Simulation summary

At the DFT (r2SCAN) level, Ir3Te4Se2 in No. 12 shows a volume of 23 Å3/atom.
At the DFT (r2SCAN) level, Y2RuGa2 in No. 12 shows a volume of 21 Å3/atom.